Computed values

We ran PBE on tetragonal CsRh2S2 [I4/mmm, tetragonal] and found that its mean atomic volume is 23 Å3/atom.
We ran DD-r2SCANH on C5H3O4 [P21/c] and found that its excess of the smallest direct bandgap over the fundamental bandgap at the DD-r2SCANH level is 0.00 eV.
We ran r2SCAN+rVV10 on cubic La3InI3 [Pm-3m, cubic] and found that its mean atomic volume is 38 Å3/atom.
When orthorhombic SrLa3Ga6 [Amm2, orthorhombic] is calculated with r²SCAN, the average surface energy γ_avg of the Wulff particle is 0.69 J m⁻², the flatness of the crystal's equilibrium form is 2.1, the elongation ratio of the Wulff shape is 1.05 and the formation energy of a 5 nm nanoparticle is -0.549 eV/atom.
We ran r²SCAN on cubic Ag2BeCl4 [Fd-3m, cubic] and found that its density is 4.19 g/cm3, its energy above the lowest-energy combination of other phases is 43 meV per atom and its atomisation energy per atom is 3.14 eV/atom.
We ran r²SCAN on cubic FeCo2Ni [Fm-3m, cubic] and found that its maximum magnetic moment on an individual atom is 2.94 μ_B, its μ_0M_s is 1.87 T, its spin polarization ratio at the Fermi energy (absolute value) is 59 % and its energy gain of the FM state over the most stable alternative spin configuration is 198 meV per magnetic atom.
When palladium deposited on the (100) surface of rhodium at 410 K and 0.2 monolayers per second is calculated with PBE hop and exchange barriers with kinetic Monte Carlo, the fraction of atoms exchanged into the seed layer is 0.0 %.
We ran r²SCAN on the (001) surface of ErRuSi [P4/nmm] and found that its energy of nitrogen adsorption with the regularized-restored SCAN (r²SCAN) functional is -1.49 eV.
When K2Sn2S5 [C2/c] is calculated with HSE06+D3, the mean atomic volume is 25 Å3/atom.
We ran VASP (PBEsol, Makov-Payne) on Al38Ga6In4N48:Se at a strain of −1% and found that its depth of E(+/−) is -0.133 eV and its effective U is 0.355 eV.
We ran r²SCAN on cubic LiYPtPb [F-43m, cubic] and found that its E_form is -0.8 eV/atom.
When the WC-gated HfO2/SiO2 (2.8 nm/0.4 nm) dielectric stack is calculated with our DFT code (LDA), the transistor threshold voltage VTH is -0.00107 V, the log₁₀ Jg is -5.20 A/cm², the effective WF is 4.20 eV and the work of separation per unit area is 2.50 J m⁻².
We ran r2SCAN+rVV10 on the (11-21) hexagonal TlCl3 surface [P-62c, hexagonal] and found that its surface energy σ is 0.2 J m⁻².
We ran BEEF-vdW on orthorhombic LaPtGa [Pnma, orthorhombic] and found that its total magnetic moment per atom is 0.0 μB/atom.
We ran r2SCAN+rVV10 on monoclinic SrMo2N3 [C2/m, monoclinic] and found that its density is 7.12 g/cm3, its atomisation energy per atom is 5.50 eV/atom and its density of states at the Fermi level is 0.343 per eV per atom.
We ran r²SCAN on orthorhombic Zr3Cu4Si4 [Immm, orthorhombic] and found that its mean atomic volume is 15 Å3/atom.
When silicon containing 10^20.62 gallium atoms per cm³, grown in a 10^−2.5 bar hydrogen atmosphere at 900 °C and then heat-treated at 400 °C is calculated with VASP (PBEsol with hybrid band edges), the log10 of the free hole concentration p in cm⁻³ is 20.51, the common logarithm of the solubility per cubic centimeter is 19.47 and the solute supersaturation Δμ is 0.537 eV.
When Al39Ga9N48:Se at a strain of −1% is calculated with HSE (32% exact exchange), the E − E(unstrained binaries) is 21 meV per cation.
We ran r2SCAN+rVV10 on rutile-type ZrO2 and found that its E_form is -3.7 eV/atom. In the lab, ZrO2 (monoclinic, P21/c) shows a formation enthalpy of -263.1 kcal/mol (298 K).
We ran r²SCAN on rhombohedral BaAl2H8 [R-3m, rhombohedral] and found that its Eb (hydrogenic donor) is 123.06 meV, its hydrogenic donor radius is 6.6 Å and its effective static dielectric constant seen by a point charge is 9.1.
We ran r2SCAN+rVV10 on tetragonal BaTa2O6 [P4/mmm, tetragonal] and found that its energy above the lowest-energy combination of other phases is 59 meV per atom.
We ran our DFT code (LDA, rigid bands) on the Cl/H-terminated Si2Ge2 slab strained by −1% with an areal electron density of 15×10¹² cm⁻² and found that its gate bias (VG) is 0.633 V and its t_CET is 1.61 nm.
When Na2RaSrAs2 [P4/nmm] is calculated with r2SCAN+rVV10, the density is 4.81 g/cm3, the energy above the lowest-energy combination of other phases is 32 meV per atom and the atomisation energy per atom is 2.99 eV/atom.
When rhombohedral La2LuScO6 [R3, rhombohedral] is calculated with HSE06, the calculated bandgap energy is 5.5 eV.